First-principles data

When an isolated sheet of TiSeTe in R3m, #160 (5-layer) is calculated with PBE+D3(BJ), the average nearest-neighbour interatomic distance is 2.627 Å, the thickness excluding van der Waals radii is 29.63 Å and the average interlayer spacing is 6.556 Å.